TASK predicts that missing O atom near the interface of a HfO₂ film on GaN(0001) (2.5 Å into amorphous HfO₂ from interface 1 (Ga face, (0001), of GaN), site bonded to 3 Hf) (remark: one site in one model; the defect moves or rebonds away from this site; a lower structure may be missing; the same calculation in HSE06 missed its lab check) has an effective correlation energy U_eff at charge state +1 of -1.01 eV.
r2SCAN predicts that O at an interstitial site in a-InGaZnO₄ (at a site where it rests at charge 0 as a peroxide ion, with O bonded to Ga at 1.85 Å, In at 2.28 Å, In at 2.29 Å, and O bonded to Zn at 1.96 Å, In at 2.22 Å) (remark: a learned potential made the glass; not checked against measurements, and a related check on crystals missed; a single hole may be bound too weakly; one site in one model) has an effective U parameter (correlation energy) of -0.24 eV.
HSE06 predicts that V_Si near the 4H-SiC/SiO₂ interface, SiO₂ on both polar faces (within the 4H-SiC layer, 1.3 Å from its C-polar (000-1) face adjoining SiO₂ at interface 2, site bonded to 4 C) (remark: one site in one model; the defect moves or rebonds away from this site; this method missed its lab check) has an effective correlation energy U_eff at charge state +1 of 1.43 eV, an effective correlation energy U_eff at charge state 0 of -0.14 eV and an effective correlation energy U_eff at charge state -1 of 1.01 eV.
HSE06 gives oxygen vacancy near the HfO₂/Si(001) interface (in amorphous HfO₂, 6.5 Å from interface 1 (HfO₂ on the top Si(001) surface), site bonded to 3 Hf) (remark: one site in one model; a lower structure may be missing; this method missed its lab check) an effective correlation energy U_eff at charge state +1 of 0.50 eV.
HSE06 predicts that self-trapped holes (a peroxide at charge +2) in amorphous In-Ga-Zn oxide (In:Ga:Zn = 2:1:1) (on atoms within a few Å of an O site at the top of the valence band, originally bonded to Zn at 1.90 Å, Ga at 1.97 Å, In at 2.05 Å) (remark: a learned potential made the glass; not checked against measurements, and a related check on crystals missed; a single hole may be bound too weakly; one site in one model) has an effective U parameter (correlation energy) of -0.54 eV.
TASK gives interstitial hydrogen near the interface between amorphous HfO₂ and monolayer WSe₂ (0.3 Å into the monolayer WSe2 from interface 1, bonded to 1 O at charge +1, bonded to 1 Hf at charge -1) (remark: one site in one model; its depth differs with its charge; the same calculation in HSE06 missed its lab check) an effective correlation energy U_eff at charge state 0 of -3.08 eV.
r2SCAN predicts that a-In-Ga-O (In:Ga = 1:1) containing an O_i defect (site relaxing to a peroxide at q = 0, d(O–Ga) = 2.00 Å and d(O–In) = 2.16 Å on the first O, d(O–In) = 2.22, 2.34, 2.53 Å on the second) (remark: a learned potential made the glass; not checked against measurements, and a related check on crystals missed; a single hole may be bound too weakly; one site in one model) has an effective U parameter (correlation energy) of -0.73 eV.
TASK gives an O vacancy near the interface of Hf0.5Zr0.5O2/SiO2 on Si(001) (0.1 Å into the amorphous Hf0.5Zr0.5O2 from interface 3, the second interface of SiO2 with Hf0.5Zr0.5O2, at a site bonded to 1 Si + 1 Zr) (remark: one site in one model; a lower structure may be missing; the same calculation in HSE06 missed its lab check) an effective correlation energy U_eff at charge state +1 of -1.67 eV.
TASK predicts that an N vacancy near the interface of SiO2 on GaN(1-100) (6.2 Å into the GaN from interface 2, at a site bonded to 4 Ga) (remark: one site in one model; the same calculation in HSE06 missed its lab check) has an effective correlation energy U_eff at charge state +2 of -0.15 eV, an effective correlation energy U_eff at charge state +1 of 2.73 eV and an effective correlation energy U_eff at charge state 0 of 0.12 eV.
HSE06 (relaxed in HSE06) gives an interstitial O2 molecule in amorphous In-Ga-Zn oxide (In:Ga:Zn = 3:1:2) (mean over sites beside voids) (remark: a learned potential made the glass; not checked against measurements, and a related check on crystals missed) an effective U parameter (correlation energy) of 0.19 eV.
HSE06 predicts that N on O's site in amorphous In-Ga-Zn oxide (In:Ga:Zn = 1:3:2) (at an O site originally bonded to Ga at 1.85 Å, Ga at 1.87 Å, Ga at 1.89 Å) (remark: a learned potential made the glass; not checked against measurements, and a related check on crystals missed; a single hole may be bound too weakly; one site in one model) has an effective U parameter (correlation energy) of -0.04 eV.
HISS predicts that interstitial H near the interface of Si3N4 on the polar faces of GaN (1.8 Å into the amorphous Si3N4 from interface 2, the N face, (000-1), of GaN against Si3N4, bonded to 1 N at charge +1, bonded to 1 Si at charge -1) (remark: one site in one model; the H stays a proton, with its electrons on the stack's own atoms; its depth differs with its charge; the same calculation in HSE06 missed its lab check) has an effective correlation energy U_eff at charge state 0 of -0.77 eV.